We ran r2SCAN with the coupling to phonons on Sc₂Cu₅Ga₃ (space group R-3m) (spin-orbit: if heavy) and found that its Sommerfeld coefficient γ in r2SCAN, with any correction for spin-orbit coupling is 14.89 mJ/(mol K²).

When Hf2MnIr (space group Fm-3m) is calculated with Eliashberg theory (on r2SCAN's linear response, with PBEsol's spin-orbit correction), the Sommerfeld coefficient γ in r2SCAN, with any correction for spin-orbit coupling is 1.18 mJ/(mol K²), the superconducting temperature by anisotropic Eliashberg theory in r2SCAN, with any correction for spin-orbit coupling is 0.0 K, the electron-phonon coupling λ in r2SCAN, with any correction for spin-orbit coupling is 0.06, the superconducting temperature by isotropic Eliashberg theory in r2SCAN, with any correction for spin-orbit coupling is 0.0 K, the product of λ and the phonons' mean square energy is 30.9 meV² and the logarithmic mean energy of the phonons that couple in r2SCAN, with any correction for spin-orbit coupling is 18.7 meV.